Compound, System, Theory, Remark, Result
CH2CHCHCH* → CHCHCHCH* + H* on N/Ti-terminated TiN(100), -, harmonic transition-state theory on rev-vdW-DF2, this method missed its lab check on barriers, "log10 of the forward rate constant in s⁻¹ (200 °C) -1.3; log10 of the forward rate constant in s⁻¹ (300 °C) 1.1; log10 of the forward rate constant in s⁻¹ (400 °C) 2.8; log10 of the backward rate constant in s⁻¹ (300 °C, per site at unit coverages) 9.5"
the reaction SiH2CH2CHCH2* → SiHCH2CHCH2* + H* on Si-terminated CoSi2(111), -, r2SCAN+rVV10//rev-vdW-DF2, not checked against measurements, reaction energy (each species adsorbed separately) -0.30 eV
amorphous InGaZnO4 (cooled at 270 K/ps), "Ga atom (bonded to 4 O at 1.84 to 1.85 Å) (the lower in coupling of 2 such), defect-free, quenched sample 6", r2SCAN with semicore states, such values missed their lab check; a learned potential made the glass, quadrupole coupling C_Q of ⁷¹Ga 11.4 MHz
"Fe/1H-NbS2 free-standing monolayer with one S2 double vacancy, both S atoms of a column removed (one Fe atom)", where it lands, rev-vdW-DF2, -, Bader charge of Fe -0.44 e; Hirshfeld moment of Fe 0.00 μB; net spin moment 0 μB; shortest Fe-Nb distance 2.31 Å